DFT results

At the HSE06 + one-dimensional multiphonon theory level, interstitial H next to interstitial N in monoclinic HfO2 (P21/c) (net spin 1 μB at charge +3 and 0 μB at charge +2, in a metastable form at charge +2) (remark: the pair isn't bound at some charges; the host also self-traps holes; the repulsion is overstated; such values missed their lab check badly, and real capture can be far faster) shows a hole-capture cross section of the +2 charge state at 300 K, direct multiphonon process of 1.8e-20 cm², a hole-capture cross section of the +2 charge state at 150 K, direct multiphonon process of 5.6e-22 cm², a hole-capture cross section of the +2 charge state at 450 K, direct multiphonon process of 8.6e-20 cm², a Cp (300 K, direct multiphonon capture, defect charge q = +2 before capture) of 1.2e-13 cm³/s and an Ea of the hole-capture cross-section σp(T) around 300 K (initial charge state q = +2) of 0.11 eV.